First-principles data

formula  method  Ev(SrZn₂As₂) - Ev(Sb₂Te₃) [eV]  Ec(SrZn₂As₂) - Ec(Sb₂Te₃) [eV]
rhombohedral Sb₂Te₃(0001) with a trigonal SrZn₂As₂(0001) overlayer  r2SCAN+rVV10 with HSE06 band edges  0.486  1.36